Calculations on the reaction P=O + HCl → P(Cl)-OH of one molecule with one P=O bond in borophosphosilicate glass with three B and two P to 14 Si (modelled as Si28B6P4O75) (at one 1.45 Å bond picked for a low transition state and for a low product, with the attacked P bonded to 4 O, and the double bond's O to 1 P) with PBE0-D3(BJ) on r²SCAN+rVV10 geometries (remark: not checked against measurements; the glass is a bond-switching model) yield an energy of the molecule beside the bond before it reacts (relative to the free gas and the empty glass) of -0.53 eV.
Calculations on the band of the Hf-O stretch of OH bonded to two Hf (the lower in wavenumber of 2 such; one mode per cell) at the reacting site after the step O-H* + HfBr4 → O-HfBr3* + HBr on hydroxylated (-111) surface of monoclinic HfO2 with 2.3 terminal OH/nm² and 2.3 bridging OH/nm² (1.3 nm² supercell) with PBEsol (remark: not checked against measurements; the product may have lower forms; less sure, as it couples to atoms that were held) yield an infrared intensity (per cell, field normal to the surface) of 3.6 km/mol.
Calculations on gaseous B(NH2) (name: amidoboron) with binary-encounter-Bethe (BEB) theory on G0W0 levels//ωB97X-D3(BJ) (remark: this method missed its lab check) yield a peak total electron-impact ionization cross section of 4.82 Å².
With PBEsol + Landauer transport, we obtain for Mn at the Σ9 (221)[1-10] symmetric tilt grain boundary in fcc Rh (substituting for Rh, 1.15 solute atoms per nm²) (remark: the same calculation in r2SCAN missed its lab check on pure metals' clean boundaries; what a magnetic solute adds depends strongly on the functional; may not be converged) a specific resistance of one spin channel alone (spin up) of 0.835 fΩ m² and a specific resistance of one spin channel alone (spin down) of 0.916 fΩ m².
Calculations on dissociation of adsorbed CH3N(CH3)CH2CH into CH3N(CH3)CHCH* and H* on Al-terminated NiAl(100) with RPBE//rev-vdW-DF2 (remark: not checked against measurements) yield a reaction energy (each species adsorbed separately) of -0.29 eV.
With r2SCAN, we obtain for H interstitial near Si3N4 on both polar faces of GaN (3.7 Å from interface 1 on the GaN side, Ga-polar GaN(0001)/Si3N4, bound to 1 N in the +1 charge state and 2 Ga in the -1 state) (remark: one site in one model; its depth differs with its charge; the same calculation in HSE06 missed its lab check) a transition level above valence band of GaN (+1/-1) of 2.22 eV.
With HSE06-D3(BJ)//r²SCAN+rVV10 with a ωB97M-V cluster correction, we obtain for the reaction N-H* + TiCp(NMe2)3 → N-Ti(C5H5)(NMe2)2* + HNMe2 (first ligand exchange) on β-Si3N4(0001) terminated with 6.0 NH2 and 6.0 NH groups per nm² (1.50 nm² surface cell) (remark: not checked against measurements) an adsorption energy before reaction (negative if bound) of -0.87 eV, a reaction energy (from the separated reactants to the separated products) of -0.13 eV and a reaction energy (from the separated reactants to the adsorbed products, before desorption) of 0.56 eV.
With ωB97M-V//r²SCAN+rVV10, we obtain for SOCl2 adsorbate on Si(111) with a complete Si–H termination layer (coverage 0.87 per nm², reacted: split into SOCl (on Si) and Cl (on Si), 1 S-Cl bond opened) (remark: not checked against measurements; other products may be lower) a reactive adsorption energy from the gas (negative if exothermic) of -1.41 eV.
With HSE06, we obtain for Si_C near the 4H-SiC(11-20)/SiO2 interface (3.8 Å into the 4H-SiC from interface 1, at a site bonded to 4 Si, Fermi level at the VBM of 4H-SiC, against Si and graphite) (remark: one site in one model; not checked against measurements) a formation energy (charge +2) of 4.16 eV, a formation energy (charge +1) of 3.99 eV and a formation energy (charge 0) of 4.27 eV.
Calculations on a 4-atom Zn cluster on graphene (lowest form found, unreacted with the surface) with rev-vdW-DF2 (remark: the same calculation in r2SCAN+rVV10 missed its lab check) yield a binding energy per atom against isolated adatoms (positive if bound) of 0.14 eV, an energy to detach one atom as an isolated adatom of 0.37 eV, an energy per atom relative to the bulk metal of 0.84 eV, a binding energy per atom against free atoms (positive if bound) of 0.27 eV and an energy to split into adsorbed clusters of 2 and 2 atoms of 0.50 eV.
With transition-state theory on r²SCAN+rVV10, we obtain for the reaction Cl* + H* → HCl(g) (recombinative desorption) at two bonded surface atoms (In-Cl and As-H) on otherwise clean InAs(110) surface (surface cell area 1.57 nm²) (remark: this method missed its lab check on barriers) a log10 of the rate constant of crossing the barrier in s⁻¹ (400 °C) of 4.3, a log10 of the rate constant of crossing the barrier in s⁻¹ (550 °C) of 5.9 and a log10 of the rate constant of crossing the barrier in s⁻¹ (700 °C) of 7.0.
With r2SCAN, we obtain for Au diffusing by the vacancy mechanism in ZrSi2 (space group Cmcm) (on Si's site, paired with a Si vacancy, axes c < a < b, rich limits from the pure elements or spontaneous vacancy formation, competing phases ignored) (remark: this method missed its lab check; diffusion in real samples may be far faster) an activation energy of diffusion with equilibrium vacancies (Zr-rich) of 1.64 eV and an activation energy of diffusion with equilibrium vacancies (Si-rich) of 2.43 eV.
With PBEsol, we obtain for the solute Co on the (0001) surface of Ru (space group P6_3/mmc) (Co adatom in a threefold fcc terrace site, one per 8.1 Å of step, with the type-B close-packed step (triangular microfacet) of the unreconstructed (01-19) vicinal face, alternating A and B steps at a mean spacing of 10.5 Å) a magnetic moment of Co of 1.7 μB.
Calculations on a single Hf adatom at a square-microfacet (A-type) step on the Ag(111) surface with r²SCAN+rVV10 (remark: this method missed its lab check on metal adatoms; one such structure, met by chance) yield an adsorption energy from the free atom, once it has entered or rearranged the surface of -5.018 eV.
With r²SCAN-D4/SMD//B3LYP-D4 with no outer waters and a literature proton hydration energy, we obtain for the aqueous equilibrium [As(C2H4NO2)(OH)5]⁻ ⇌ [AsO3(C2H4NO2)]²⁻ + 2 H2O + H⁺ (ligand, in any protonation state: glycinate) (remark: the same calculation in ωB97M-V/SMD missed its lab check; the method's mean absolute error on like measurements is 4.0 log units) a pKa at 25 °C of 10.6.
With r²SCAN+rVV10, we obtain for a wurtzite Al0.67Sc0.33N(0001) film sandwiched between Ti-terminated TiN(111) electrodes under short-circuit conditions (8 cation planes thick, zigzag ordering of the rarer cation, rock-salt TiN electrode strained to the film, abrupt single-domain, Ta substituted for all metal of the first electrode plane at the top interface, P oriented toward the top interface) (remark: not checked against measurements; the electrode is strained by up to 5.6%) an out-of-plane zero-field polarization of the structure in the film's middle (counted from the layered hexagonal structure) of 111.1 μC/cm², an electric displacement field in the film's middle of 113.7 μC/cm² and an out-of-plane strain in the film's middle (relative to the bulk at the same in-plane lattice) of 0.6 %.
With LAK with a full core hole on r²SCAN geometries, we obtain for an O atom (neighbours Ga at 1.85 Å (which has 4 O), Zn at 1.97 Å (4 O), Zn at 2.01 Å (4 O), Zn at 2.03 Å (3 O); 3.35 Å from the defect) at an O vacancy (charge 0; the missing O was bonded to 4 Zn; nearest metals Zn at 1.5 Å, Zn at 1.7 Å, Zn at 2.4 Å, Zn at 2.9 Å and Zn at 3.0 Å) in amorphous Ga-Zn oxide (Ga:Zn = 1:5) (1 eV broadening, energy scale calibrated to ZnO's measured peak) (remark: such values missed their lab check; a learned potential made the glass; includes a lasting rearrangement of the glass) an onset of the O K-edge absorption (where the cross-section reaches 0.25 Mb) of 532.68 eV, a centroid of the O K-edge absorption (over 528 to 548 eV) of 538.60 eV, a peak energy of the O K-edge absorption (1st of 2 peaks) of 536.2 eV and a peak energy of the O K-edge absorption (2nd of 2 peaks) of 538.2 eV.
Calculations on thermal (non-plasma) ALD of MoSi2 on the Mo/Si-terminated tetragonal MoSi2(110) surface, MoI4 first, then SiH2I2 (doses: 10 Pa for 2 s then 100 Pa for 10 s, with 5 s purges) with a mean-field microkinetic model on RPBE//rev-vdW-DF2 (worse than guessing on published processes) (remark: this model missed its lab check; growth from the precursor alone may be false; some by-products' volatility is assumed; unlimited, CVD-like growth from an endless supply of gas; the amount may depend on the film's assumed reach) yield a net Mo growth per cycle (400 °C) of 32 atoms/nm² and a net Si growth per cycle (400 °C) of 64 atoms/nm².
Calculations on W-for-Si substitution near the SiO2/Si3N4 interface (at a depth of 1.2 Å in amorphous SiO2 from interface 2, with 1 N and 3 O nearest neighbors) with HISS (remark: one site in one model; includes a wider rearrangement of the stack; not converged with the cell's size; the same calculation in HSE06 missed its lab check) yield a transition level above valence band of amorphous Si3N4 (0/-2) of 4.27 eV.
With CCSD(T)//ωB97X-D3(BJ), we obtain for the gas-phase dissociative ionization e⁻ + As(NMe2)3 → As(NMe2)2⁺ + NMe2 + 2 e⁻ (remark: not checked against measurements) a thermochemical threshold energy at 0 K of 8.31 eV.
With HISS, we obtain for N on O's site near the interface of amorphous SiO2 on amorphous InGaZnO4 (3.0 Å into the amorphous InGaZnO4 from interface 1, at a site bonded to 1 Ga + 1 In + 2 Zn, Fermi level at the VBM of amorphous InGaZnO4, against N2 molecules and O2 molecules) (remark: one site in one model; not checked against measurements) a formation energy (charge -1) of 7.29 eV.
Calculations on a bilayer of SnSSe (Se-Sn-S from the bottom) on HfSe2 in AbC CbA stacking (sites lettered from the bottom, anions in capitals, strained to a common lattice) with HSE06-D3(BJ) on r²SCAN+rVV10 geometries (remark: not checked against measurements; sensitive to the layer spacing, which this method didn't relax) yield an energy relative to AbC AcB stacking of 125.10 meV per unit cell.
Calculations on a surface Zn atom (bonded to 3 S, and to S of the adsorbate; 0.2 Å below the adsorbate-free surface's top heavy atom) beside intact adsorbed EtSH on bare zinc-blende ZnS(110) (coverage 0.82 per nm²) with r²SCAN+rVV10 yield a shortest bond length Zn-S of 2.30 Å, a longest bond length Zn-S of 2.34 Å and a bond length Zn-S (to the adsorbate) of 2.45 Å.
With PBE0-D3(BJ)//ωB97X-D3(BJ), we obtain for the insertion Sn(CH3)4(g) + GeH2(g) → Sn(GeH2CH3)(CH3)3(g) a reaction enthalpy at 298 K of -215.3 kJ/mol.
Calculations on MoO2Cl2 adsorbed on TiN(111) terminated by a complete F layer on the sites of the next N layer (molecularly adsorbed at 1.08 per nm²) with vdW-DF2 (remark: not checked against measurements; partly dissociated, with a bond stretched by over 18%; an idealized termination; at best metastable, as a reacted form is lower in r2SCAN+rVV10; a bond of the surface opens) yield an adsorption energy (negative if bound) of -0.23 eV.
Calculations on H_O (one H on an O site) in amorphous In-W-Zn oxide with In:W:Zn = 3:1:2 (EF at the conduction band edge, referenced to half the total energies of O2 and H2) with DD-PBE0 (remark: a learned potential made the glass; not checked against measurements; single trapped electrons weren't searched, and may be lower in hybrids; at some sites another trap is over 1 eV lower) yield a standard deviation over sites of the formation energy (charge -1) of 0.69 eV.
With binary-encounter-Bethe (BEB) theory on Hartree-Fock orbitals with an ωB97M-V threshold, we obtain for gaseous P(CF3) (name: (trifluoromethyl)phosphorus) (remark: this method missed its lab check) a peak total electron-impact ionization cross section of 7.19 Å².
Calculations on aqueous-phase scission of the aluminum–phosphorus bond in Al(OH)2(H2O)-PH2 (a molecular model for AlP) by HBr (3 extra explicit H2O, [preassociated etchant] = 1 M, via initial coordination of the entering group to the metal) with LC-ωPBE-D3(BJ)/SMD//B3LYP-D4 (remark: this method missed its lab check; the change with temperature is unreliable; the metal has fewer neighbors than in many solids, so may react far more easily than its film; the metal may hold too few waters; ωB97M-V's barriers on metals are below measured ones) yield a log10 of the Eyring rate per bond in s⁻¹ (80 °C, 1 mol/L of preassociated etchant) of 7.1.
Calculations on V_O defect in the interface region of a-La2O3 on a-HfO2 (at a depth of 0.5 Å in amorphous La2O3 from interface 1, with 1 Hf and 3 La nearest neighbors) with TASK (remark: one site in one model; the same calculation in HSE06 missed its lab check) yield an effective correlation energy U (charge 0) of 0.14 eV and an effective correlation energy U (charge -1) of 0.66 eV.
With rev-vdW-DF2 on r²SCAN+rVV10 geometries, we obtain for the reaction Hf-O + HBr → Hf-Br + H-O of one molecule with one Hf-O bond in non-crystalline HfSiO4 (attack on Hf bonded to 6 O, cleaving one 1.95 Å bond to O that bridges 2 Hf at 107°, site chosen for low product energy) (remark: the same calculation in r2SCAN+rVV10 missed its lab check on reaction energies; a learned potential made the glass; other bonds change too; the search is unsure in glasses with a metal; the molecule splits at another bond first; the attacked bond doesn't fully break) a reaction energy (from the free gas and the empty glass, negative if favourable) of -1.06 eV.
Calculations on a silicon vacancy (V_Si) in the vicinity of the Si(111)-Si3N4 interface (d = 3.7 Å into Si from interface 1, 4 bonded Si neighbours) with HISS (remark: one site in one model; a metastable level in HSE06; the defect moves or rebonds away from this site; the same calculation in HSE06 missed its lab check) yield a transition level above valence band of Si (+2/+1) of 0.29 eV.
With TASK on r²SCAN geometries, we obtain for ZnO (space group P6_3mc) doped with 8.8×10²⁰ cm⁻³ of Ge replacing 2.08% of the Zn atoms (neutral impurities periodically arranged on sites of 3m symmetry, undoped crystal's r2SCAN cell dimensions, no spin-orbit interaction) (remark: the same calculation in HSE06 missed its lab check) an optical effective mass of the electrons of 0.507 m_e and a unscreened plasma energy of 2.19 eV.